DFT results

[HSE] Na3Mg2SbO6 (C2/m): ΔEf = -2.08 eV/atom
[r²SCAN] Ga9Sb8N (P1, triclinic): net magnetic moment μ = 0.00 μB per atom